Computed values

GW (G₀W₀@PBE) predicts that In2AlP2As (space group P3m1) (at 2 GPa) has a calculated smallest direct gap of 1.584 eV. r²SCAN predicts that V2NiGaN (space group P4/mmm) (on the lattice of Mn2NiGaN) has a net magnetic moment μ of 0.00 μ_B/atom. GGA-PBE gives Hf3Co5B2 (space group P4/mbm) a length of lattice vector a of 8.762 Å and a unit-cell edge length c of 3.172 Å. SevenNet-0 (machine-learned potential) predicts that WCo (space group P-6m2) (remark: without LO-TO splitting) has a highest optical phonon frequency at Γ of 221 cm-1. PBE+D3(BJ) predicts that ordered Ga0.5Al0.5P (space group Pmc2_1) (+1.2% uniaxial strain along [001]) has a hole effective mass (harmonic mean over directions) of 0.345 m0. GGA-PBEsol predicts that ordered Sn1.5Ge0.5C (space group P3m1) (at 6 GPa) has a mean density of states in a window of roughly ±0.4 eV centred on EF of 0.197 states/eV per atom. PET-OMAD-S (machine-learned potential) gives ordered Sn0.5Ge0.25Si0.25 (space group P3m1) an average volume per atom of 27.6 Å³ per atom. GGA-PBE predicts that AlNb (space group P4/mmm) has a mean density of states in a window of roughly ±0.2 eV centred on EF of 0.565 states/eV per atom, an average vF of 5.090 10⁵ m/s, a C11 of 303.7 GPa, a C12 of 39.57 GPa, a C13 of 103.9 GPa and a C33 of 211.0 GPa. LDA gives GeSiCSn (space group Cm) a calculated band-gap energy of 0.00 eV. GGA-PBEsol gives Al5As4Sb (space group I-4m2) (-0.5% biaxial strain in the (001) plane) an elastic strain energy of 0.401 meV atom⁻¹ and an average of the two in-plane principal stresses (tension taken as positive) of -0.509 GPa. In the lab, SnSe (Pnma) shows a formation enthalpy of -92 kJ/mol (298 K). r²SCAN gives stannous selenide (space group Pm-3m) a ΔEf of -0.11 eV per atom. GGA-PBE predicts that BaSrLaRuO6 (space group R3) has a length of lattice vector a of 6.107 Å, a unit-cell edge length c of 14.47 Å, a D_calc of 5.977 g/cm3, a mean nearest-neighbour distance of 2.153 Å, a minimum first-shell distance around Ba of 2.698 Å and a maximum first-shell bond length around barium of 3.103 Å.